At the PBEsol ΔSCF on r2SCAN+rVV10 geometries level, an N atom (bonded to 2 C and Zr; one of 2 alike) of intact adsorbed ZrCp(NMe2)3 on amorphous Si3N4 with NH2 and NH surface densities of 4.3 and 4.3 nm⁻², respectively (coverage 0.86 × 10¹⁴ cm⁻²) (remark: its lab check passed, but had no case like this; one small patch, and a learned potential made the glass; the surface is metastable, as it has a lower form; partly dissociated, with a bond stretched by over 18%; a bond of the surface opens) shows an E_B(N 1s) (adsorbate-free surface E_vac = 0, calibrated to one experimental line) of 402.49 eV and a ΔE_B(N 1s) relative to the substrate line of 1.32 eV.
At the r2SCAN ΔSCF on r2SCAN+rVV10 geometries level, an N atom (in a molecule with no bond to the surface; bonded to C and N; accepting an H bond from O) of intact adsorbed 1,2,4-triazole on α-cristobalite SiO2(101) with 4.9 Q³ silanols/nm² (coverage 0.61 × 10¹⁴ cm⁻²) (remark: its lab check passed, but had no case like this) shows an E_B(N 1s) (adsorbate-free surface E_vac = 0, calibrated to one experimental line) of 406.15 eV.
According to RPBE ΔSCF on r2SCAN+rVV10 geometries, an N atom (bonded to 2 C, and to Rh of the surface) of intact adsorbed pyridine on bare Rh(111) slab (coverage 1.01 × 10¹⁴ cm⁻²) (remark: its lab check passed, but had no case like this) has a N 1s core-level binding energy relative to E_F (calibrated against one experimental peak) of 397.78 eV.
According to r2SCAN ΔSCF on r2SCAN+rVV10 geometries, an N atom (bonded to 2 C and Si) of intact adsorbed SiH(NMe2)3 on amorphous InGaZnO4 with a surface OH density of 6.9 nm⁻² (coverage 0.86 × 10¹⁴ cm⁻²) (remark: its lab check passed, but had no case like this; one small patch, and a learned potential made the glass; the surface is metastable, as it has a lower form; at best metastable, as a reacted form is lower) has an E_B(N 1s) (adsorbate-free surface E_vac = 0, calibrated to one experimental line) of 402.72 eV.